Cu2 O5 Sr2 (Pbam, orthorhombic), (010) surface, top layer a half layer of O, then O and Cu by r2SCAN -> surface energy γ 1.05 J/m^2
AgInSeS (Cc), In vacancy, in the growth that favours it most by r2SCAN+rVV10 with HSE06 band edges (remark: further charges may be stable) -> defect formation energy E^f for a mid-gap Fermi level 2.45 eV